According to r2SCAN+U, FeV(PO4)2F2 (space group P-1, triclinic) has a mean vibrational wavenumber of the Fe sublattice of 243 1/cm, a mean vibrational wavenumber of the V sublattice of 360 1/cm, a mean vibrational wavenumber of the P sublattice of 616 1/cm, a mean vibrational wavenumber of the O sublattice of 511 1/cm and a mean vibrational wavenumber of the F sublattice of 316 1/cm.
At the HSE06 with spin–orbit coupling level, p-type carriers in As2Se2S (space group C2/m, monoclinic) shows a S at carrier concentration 1e+18 cm⁻³ and T = 600 K of 641 uV/K, a S at carrier concentration 1e+19 cm⁻³ and T = 600 K of 444 uV/K, a S at carrier concentration 1e+20 cm⁻³ and T = 600 K of 254 uV/K and a S at carrier concentration 1e+21 cm⁻³ and T = 600 K of 90 uV/K.
According to r2SCAN, bismuth(III) oxide (Bi2O3) (space group P21/c, monoclinic) (remark: without LO-TO splitting) has an ω_max(Γ) of 603 1/cm.
At the r2SCAN level, wurtzite AlP (space group P63mc) (at 600 K) shows a lattice contribution to the thermal conductivity along a within one grain of size 100 nm of 20 W/m·K, a b-axis κ_ph within one 100 nm crystallite of 20 W/m·K and a lattice thermal conductivity κ_L of an individual 100 nm crystallite along the c axis of 19 W/m·K.
According to r2SCAN, BaSrF4 (space group I41/amd) has a heat of formation of -4.2 eV/atom.
According to r2SCAN with spin–orbit coupling, Ba5P2O2 (space group Ima2, orthorhombic) has an undoped conductivity σ divided by scattering time τ at 900 K of 0.00085 ×10¹⁸ per Ω m s.
According to r2SCAN, RuGe4P4 (space group P1) (remark: signs depend on the cell's orientation) has a piezoelectric stress coefficient e31 of 0.00 C/m2, a piezoelectric stress coefficient e32 of -0.01 C/m2, a piezoelectric stress coefficient e33 of 0.11 C/m2, a piezoelectric stress coefficient e34 of 0.04 C/m2, a piezoelectric stress coefficient e35 of -0.09 C/m2 and a piezoelectric stress coefficient e36 of 0.06 C/m2.
At the r2SCAN+rVV10 level, Mg3MnTe4 (space group P-4m2, tetragonal) (T/K = 300) shows a phonon thermal conductivity of 10 W/m·K, a k_L (no isotope scattering) of 11 W/m·K, a lattice thermal conductivity at a grain size of 100 nm of 4.4 W/m·K, a thermal diffusivity due to phonons of 8.6 mm²/s, a C_V of 1.19 MJ/(m³ K) and a heat-capacity-weighted relative anharmonic linewidth (% of phonon frequency) of 0.97.
At the HSE06 with spin–orbit coupling level, p-type carriers in lithium magnesium phosphate (LiMgPO4) (space group Pnma, orthorhombic) shows a S at carrier concentration 1e+18 cm⁻³ and T = 300 K of 640 uV/K, a S at carrier concentration 1e+19 cm⁻³ and T = 300 K of 442 uV/K, a S at carrier concentration 1e+20 cm⁻³ and T = 300 K of 250 uV/K and a S at carrier concentration 1e+21 cm⁻³ and T = 300 K of 103 uV/K.
At the r2SCAN with spin–orbit coupling level, p-type carriers in AgCuCdSnSe4 (space group I-4, tetragonal) (remark: The undoped crystal's own electrons and holes change the coefficient by 10 μV/K or more up to 10¹⁹ per cm³ at 300 K, up to 10²⁰ at 600 K and up to 10²⁰ at 900 K, and the second set's often at heavier doping and lower temperature too. Those values, of which some even have their sign reversed, hang on the gap, and on giving electrons and holes the same relaxation time. r2SCAN usually makes a gap too narrow. HSE06 gives these bands a gap of 0.56 eV) shows a S at carrier concentration 1e+18 cm⁻³ and T = 900 K of -59 uV/K, a S at carrier concentration 1e+19 cm⁻³ and T = 900 K of -24 uV/K, a S at carrier concentration 1e+20 cm⁻³ and T = 900 K of 214 uV/K and a S at carrier concentration 1e+21 cm⁻³ and T = 900 K of 158 uV/K.
According to r2SCAN+rVV10, 2H-tungsten telluride (T/K = 600) has a median group velocity v_g of the heat carriers in the most thermally resistive direction of 0.88 km s⁻¹ and a median lifetime of heat-carrying phonons along the direction of lowest thermal conductivity of 64 ps.
At the r2SCAN level, α-disodium disulfide (remark: signs depend on the cell's orientation) shows a r11^ion of 0.00 pm/V.